With harmonic transition-state theory on rev-vdW-DF2, we obtain for CH3CH2CH3* → CH3CH2CH2* + H* on Mo(110) (remark: this method missed its lab check on barriers) a log₁₀ of the forward rate constant k_f (s⁻¹) at 200 °C of 5.6, a log₁₀ of the forward rate constant k_f (s⁻¹) at 300 °C of 6.6, a log₁₀ of the forward rate constant k_f (s⁻¹) at 400 °C of 7.4, a lg(k_rev/s⁻¹) at 300 °C, site-normalised, unit coverages of 0.4 and a log10 of the reaction probability per gas-surface collision at 300 °C of -5.4. With r2SCAN+rVV10, we obtain for a short-circuited TiN(111)/Ga0.67Sc0.33N(0001)/TiN(111) capacitor with a wurtzite film and N-terminated electrodes (thickness: 8 cation planes, alloy ordering: zigzag chains of the minority cation, electrodes: B1 TiN strained to the film, model: abrupt, single-domain, interface: the one P points away from) (remark: not checked against measurements) an areal density of contacts between nitrogen in the film and titanium in the electrode of 3.5 per nm², a closest N(film)···Ti(electrode) contact of 2.68 Å, an average N(film)–Ti(electrode) contact distance of 2.68 Å, an areal density of contacts between scandium in the film and titanium in the electrode of 10.6 per nm², a closest Sc(film)···Ti(electrode) contact of 3.35 Å and an average Sc(film)–Ti(electrode) contact distance of 3.48 Å.